Crystal  Space group  System  Method  Remark  Result
gaseous ZnH(SiMe3)  -  name: hydrido(trimethylsilyl)zinc  ωB97M-V//ωB97X-D3(BJ)  -  silicon 3p content of the orbital vacated by vertical electron removal 38 %; hydrogen 1s content of the orbital vacated by vertical electron removal 35 %; carbon 2p content of the orbital vacated by vertical electron removal 9 %; zinc 4s content of the orbital vacated by vertical electron removal 4 %; silicon 3s content of the orbital vacated by vertical electron removal 4 %; fraction of the vertically ionized orbital outside the occupied free-atom shells 8 %
amorphous Al2O3 with 7.2 OH per nm²  -  Mo(CO)6 adsorbed on a full inhibitor layer of hexanethiol (bound by HexSH + OH* → C6H13S* + H2O; 4.5 per nm²), less one molecule per cell,, 1.11 nm² cell, gas at 10 Pa  transition-state theory on rev-vdW-DF2//r2SCAN+rVV10  not checked against measurements; one patch of a glass that a learned potential made; the slab has a lower form; with estimated vibrations  log10 of the equilibrium site occupancy (fraction of sites) by the intact molecule at 250 °C, neglecting reactions -8.9
a-HfO2 slab with 6.7 surface OH per nm²  -  tetrakis(dimethylamido)hafnium adsorbed on a full inhibitor layer of aniline (bound by aniline + OH* → C6H6N* + H2O; 4.2 per nm²), less one molecule per cell,, 1.19 nm² surface unit cell  r2SCAN+rVV10  not checked against measurements; one patch of a glass that a learned potential made  molecular adsorption energy, E(surface + molecule) − E(surface) − E(molecule) -0.93 eV
cubic diamond (C)  -  Y on a lattice site (YC), defects of charge -1 at 1 × 10²⁰ cm⁻³, no scattering by free electrons or holes  r2SCAN + T-matrix and Boltzmann transport  this method missed its lab check on dopants that give free carriers  mode-averaged phonon scattering rate at 4 THz due solely to defect-induced mass disorder 2.7 ns⁻¹; mode-averaged phonon scattering rate at 6 THz due solely to defect-induced mass disorder 29 ns⁻¹; mode-averaged phonon scattering rate at 8 THz due solely to defect-induced mass disorder 410 ns⁻¹; mode-averaged phonon scattering rate at 12 THz due solely to defect-induced mass disorder 160 ns⁻¹; mode-averaged phonon scattering rate at 16 THz due solely to defect-induced mass disorder 67 ns⁻¹; mode-averaged phonon scattering rate at 24 THz due solely to defect-induced mass disorder 76 ns⁻¹
t-ZrO2  -  Cu at an interstitial site (Cu_{i})  r2SCAN with HSE06 band edges  a further charge may be stable; a lower state may be missing  q_max (stable charge states) 3 e; lowest stable charge state -1 e
gas-phase dissociative electron attachment e⁻ + GeH2(tBu) → GeH(tBu) + H⁻  -  -  ωB97M-V//ωB97X-D3(BJ)  not checked against measurements  thermochemical threshold at 0 K 1.60 eV
gas-phase reaction YCp3 + HF → YCp2F + CpH  -  -  transition-state theory on ωB97M(2)//PBE0-D3(BJ)  not checked against measurements; the reactants first form a complex; the barrier from the reactants' complex may be much higher  log10 of the pseudo-first-order rate constant in s⁻¹ at 100 Pa of co-reactant and 200 °C 5.5; log10 of the pseudo-first-order rate constant in s⁻¹ at 100 Pa of co-reactant and 300 °C 5.2; log10 of the pseudo-first-order rate constant in s⁻¹ at 100 Pa of co-reactant and 400 °C 4.9
reaction BBr3(g) + e⁻ → BBr2⁻(g) + Br(g)  -  -  ωB97M-V//ωB97X-D3(BJ)  not checked against measurements  thermochemical threshold at 0 K 2.56 eV
amorphous InGaZnO4 generated with a cooling rate of 270 K/ps  -  O atom (bonded to 2 In, 1 Ga and 1 Zn; 3.66 Å from the defect) at an O vacancy (charge 0; the missing O was bonded to 2 In and 1 Ga; nearest metals In at 1.7 Å, In at 1.8 Å, Ga at 2.4 Å, Ga at 3.5 Å and In at 3.7 Å)  LAK on r2SCAN geometries  such values missed their lab check; a learned potential made the glass; includes a lasting rearrangement of the glass  ¹⁷O QCC (C_Q) 1.99 MHz
HfO2 (monoclinic, (001) orientation) on SiO2 (amorphous)  -  O atom (bonded to 1 Si at 1.61 Å and 2 Hf at 2.20 to 2.34 Å; 4.7 Å from the defect's centre; 0.2 Å into the monoclinic HfO2 from the interface) at an O vacancy with 2 La in place of 2 Hf beside it (charge -2; 1.0 Å into the monoclinic HfO2 from the interface) in a stack  PBEsol ΔSCF on HSE06 geometries  atoms' shifts narrowly missed their lab check; one small model of the interface; includes a wider rearrangement of the stack  O 1s binding energy shift with respect to the same atom without the defect -0.38 eV; O 1s core-level shift in the initial-state approximation, with respect to the same atom in the absence of the defect -0.39 eV; core-hole screening contribution to the O 1s shift with respect to the same atom in the absence of the defect 0.01 eV
Al adatom on Al-terminated L12 Al3Lu(110)  -  most stable termination, unreconstructed  r2SCAN + transition-state theory with r2SCAN vibrations  this method missed its lab check on pure metals' adatoms; this ideal face wouldn't be stable in equilibrium  log10 D_defect (cm²/s) at 300 °C, ∥ [001] -10.9
monoclinic P21/c Hf0.5Zr0.5O2 with 9.38% cation-site Mn doping and 4.69% of O sites vacant for charge compensation  -  zero external stress, random alloy modelled by one Zr15Hf14Mn3O61 SQS  r2SCAN+rVV10  -  one third of the trace of the static dielectric tensor at fixed strain 17.9; lowest principal clamped static permittivity ε^S 15.8; intermediate principal static dielectric constant at constant strain 18.7; largest principal static relative permittivity ε^S 19.3
elementary step CH3Cl* + * → CH3* + Cl* on Al3Ti(110) with Al termination  -  -  r2SCAN+rVV10//rev-vdW-DF2  the same calculation in rev-vdW-DF2 missed its lab check  activation energy from the adsorbed reactant 0.83 eV; transition-state energy relative to the gas-phase reactant 0.50 eV
a-InZnO (In:Zn = 1:3)  -  O atom (bonded to 4 Zn; 3.25 Å from the defect) at interstitial H (charge -1; as a hydroxyl; nearest metals Zn at 2.2 Å, Zn at 2.4 Å, Zn at 2.4 Å, Zn at 2.4 Å and Zn at 2.4 Å)  r2SCAN  such values missed their lab check; a learned potential made the glass; it may ionize in a larger cell; metals trap two of the electrons, and in HSE06 such forms are almost never as stable as charge +1  ¹⁷O QCC (C_Q) 2.00 MHz; quadrupole asymmetry parameter η 0.69
monocation [Hf(OH)3(H2O)4]⁺ in water solution  -  pentagonal bipyramidal, S = 0  B3LYP-D4/C-PCM with no outer waters  -  harmonic frequency of the highest-energy normal mode 3850 1/cm
gas-phase reaction ScCl3 + H2O → ScCl2(OH) + HCl  -  -  ωB97M-V  -  magnitude of the imaginary vibrational frequency at the first-order saddle point 159 1/cm; O-H distance of the breaking bond at the TS 1.672 angstrom; Sc-Cl distance of the breaking bond at the TS 2.643 angstrom; Cl-H distance of the forming bond at the TS 1.351 angstrom; Sc-O distance of the forming bond at the TS 1.912 angstrom
orthorhombic (Pca2_1) HfO2(001) ferroelectric capacitor with Ru(0001) electrodes at zero bias  -  single-domain film of 8 cation planes, atomically sharp contacts to hcp ruthenium strained to match it, polarization with respect to the cubic fluorite phase  PBEsol on r2SCAN+rVV10 geometries  the same calculation in r2SCAN+rVV10 missed its lab check; the electrode is strained by up to 6.4%; includes any change in the interface's bonding  change in electron Schottky barrier height on polarization reversal (P away from minus toward the electrode) -0.19 eV
Ru (0001), bare  -  reaction HfCp2Cl2 → C10H9Cl2Hf* + H* (by C-H scission; HfCp2Cl2 = dichlorobis(cyclopentadienyl)hafnium) at a full inhibitor layer of butanethiol (bound by BuSH → C4H9S* + ½ H2; 5.7 per nm²), less one molecule per cell,, 1.57 nm² surface unit cell  r2SCAN+rVV10  not checked against measurements  reaction energy with the products still adsorbed, referenced to the separated reactants 0.46 eV
a-InZnO (In:Zn = 1:5)  -  Zn atom (neighbours O at 1.86, 1.90 and 1.95 Å; nearest metal Zn at 2.68 Å; 2.42 Å from the defect) at an O vacancy (charge +1; the missing O was bonded to 1 In and 3 Zn; nearest metals Zn at 2.0 Å, In at 2.0 Å, Zn at 2.3 Å, Zn at 2.4 Å and Zn at 3.6 Å)  HSE06 on r2SCAN geometries  a learned potential made the glass; this form is never the stable one in HSE06  s-orbital spin population in the atom's PAW sphere 0.003 electrons; p-orbital spin population in the atom's PAW sphere 0.010 electrons; d-orbital spin population in the atom's PAW sphere 0.006 electrons
In-Ga-Zn oxide (amorphous, 4:1:1 metal atomic ratio)  -  O atom (bonded to 3 In; 1.74 Å from the defect) at interstitial H (charge +1; as a hydroxyl; nearest metals In at 2.6 Å, In at 2.6 Å, In at 2.7 Å, In at 3.2 Å and In at 3.5 Å)  HSE06 on r2SCAN geometries  such values missed their lab check; a learned potential made the glass; the structure isn't a minimum in HSE06; the sign means little, as η is near 1  ¹⁷O QCC (C_Q) -4.15 MHz
B2 RhAl  Pm-3m  monocrystalline with (111) top facet, current flow along [10-1], zero surface specularity  r2SCAN + a Boltzmann size-effect model  not checked against measurements; its bulk resistivity comes from a calculation that missed its lab check  line resistivity at 295 K (5 nm CD, aspect ratio 1) 42.0 micro-ohm cm; line resistivity at 295 K (10 nm CD, aspect ratio 1) 24.1 micro-ohm cm; line resistivity at 295 K (20 nm CD, aspect ratio 1) 14.6 micro-ohm cm
free-standing Hf0.5Zr0.5O2 slab (parent phase: tetragonal P42/nmc, orientation: (112), cation layers: 8)  -  indexed with a = 3.6 Å, b = 3.6 Å, c = 5.2 Å, alternating Hf/Zr planes, (2×1) surface cell, unpassivated  one-shot HSE06 on r2SCAN+rVV10 orbitals and geometries  not checked against measurements; it may have no barrier to the lower form; only metastable; the k-mesh can miss a band edge  ionisation potential averaged over the two faces 7.16 eV; mean electron affinity of the two faces 1.91 eV; calculated band gap E_g (counting any surface states) 5.3 eV
the gas-phase dissociative ionization e⁻ + HfClBr3 → HfBr3⁺ + Cl + 2 e⁻  -  -  ωB97M-V//ωB97X-D3(BJ)  not checked against measurements  thermochemical threshold at 0 K 12.82 eV
amorphous Si3N4 with 4.3 NH2 and 4.3 NH per nm²  -  reaction Ru(tmm)(CO)3 → Ru(tmm)(CO)2* + CO (Ru(tmm)(CO)3 = tricarbonyl(trimethylenemethane)ruthenium) at a full inhibitor layer of butyltrihydroxysilane (bound by Si(nBu)(OH)3 + NH2* → SiC4H11O3* + NH3; 3.4 per nm²), less one molecule per cell,, 1.16 nm² cell, gas at 10 Pa  transition-state theory on HSE06-D3(BJ)//r2SCAN+rVV10  not checked against measurements; its edge-sharing tetrahedra may be unusually reactive; one patch of a glass that a learned potential made; the reference layer relaxed to a lower form; the slab has a lower form; with estimated vibrations  common logarithm of the forward reaction rate coefficient (per second, from the adsorbed state) at 250 °C -8.6
hydrogenated amorphous silicon carbonitride (a-SiCN:H, 39 at.% H, Si36N22C28H54 cell)  -  reaction Si-H + HCl → Si-Cl + H2 of one molecule with one Si-H bond, at one 1.49 Å bond picked for a low transition state, with the attacked Si bonded to 1 H, 1 N and 2 C, and the leaving H to 1 Si, at the transition state  r2SCAN+rVV10  the glass is a bond-switching model  net charge on the attacked Si by Bader partitioning 2.82 e; Bader charge on the leaving H atom -0.24 e; Bader effective charge of the Cl atom originating from the molecule -0.72 e; Bader charge q(H) of the transferred atom 0.16 e
(Sc, Ta) co-doped monoclinic Hf0.5Zr0.5O2 (P21/c) with 3.12% Sc and 3.12% Ta on the cation sites  -  zero external stress, random alloy modelled by one Hf15Zr15ScTaO64 SQS  HSE06 on r2SCAN+rVV10 geometries  not checked against measurements  highest occupied level relative to that of the polar Pca2_1 phase, aligned at the anions 0.02 eV; conduction band edge relative to that of the polar Pca21 phase, with levels aligned at the anions -0.12 eV
YF3(010) facet  -  reaction Y* + 3 F* + 3 SiCl4(g) → Y vacancy + YCl3(g) + 3 SiFCl3(g) at a top Y atom (originally bonded to 8 F), surface unit cell of 1.66 nm²  ωB97M-V//r2SCAN+rVV10  r2SCAN+rVV10 missed its lab check on which materials etch  overall reaction energy per atom removed 5.21 eV
Pca2_1 HfO2:Ce (6.25% of cation sites) with the dopants placed in successive adjacent cation planes perpendicular to the polar phase's c axis  -  Hf30Ce2O64 cell at zero stress, coherent polarization reversal via the tetragonal structure  r2SCAN+rVV10  not checked against measurements  ferroelectric switching energy barrier 68.4 meV per formula unit; ΔE(reversed − initial), same dopant site occupancy 0.0 meV per formula unit; switched charge density along c divided by two (P_s) 51.7 μC/cm2
the gas-phase reaction [GaMe2(OH)]2 → 2 GaMe2(OH)  -  -  a collision-limit estimate on r2SCAN-D4//PBE0-D3(BJ)  not checked against measurements  upper-bound log10 k(p→∞) at 200 °C, with k in s⁻¹ 0.7; upper-bound log10 k(p→∞) at 300 °C, with k in s⁻¹ 4.1; upper-bound log10 k(p→∞) at 400 °C, with k in s⁻¹ 6.4
diamond cubic Si  -  As at an interstitial site (As_{i}), overall spin moment 0 μB when the defect charge is +1, 1 μB when it is 0  DD-r2SCAN  one vibration describes it poorly; such values missed their lab check  Huang–Rhys factor S for relaxation in charge state +1 from the geometry of charge state 0 20; effective phonon energy ħΩ in charge state +1, along the +1/0 configuration coordinate 13 meV; Huang–Rhys factor S for relaxation in charge state 0 from the geometry of charge state +1 25; effective phonon energy ħΩ in charge state 0, along the +1/0 configuration coordinate 14 meV; emission FWHM at 0 K for electron capture in charge state +1 0.07 eV
alpha-quartz SiO2  -  S substitutional on O adjacent to a F substitutional on O (SO–FO), charge -1, atom: F with 1 Si at 1.68 Å, part of the defect  r2SCAN ΔSCF  such values missed their lab check, which had only other elements  F 1s XPS chemical shift vs. F on the O site (q = +1) -6.57 eV; initial-state component of the F 1s XPS chemical shift, referenced to fluorine substituting for oxygen in the +1 charge state -6.21 eV; final-state contribution to the F 1s core-level shift relative to F on the O site in charge state +1 -0.36 eV
a-GaZnO (Ga:Zn = 1:5)  -  O atom (bonded to 1 Ga and 2 Zn; 3.91 Å from the defect) at an O vacancy (charge +2; the missing O was bonded to 1 Ga and 2 Zn; nearest metals Zn at 2.0 Å, Ga at 2.0 Å, Zn at 2.5 Å, Zn at 3.2 Å and Ga at 3.2 Å)  r2SCAN  such values missed their lab check; a learned potential made the glass  ¹⁷O QCC (C_Q) 3.97 MHz; quadrupole asymmetry parameter η 0.68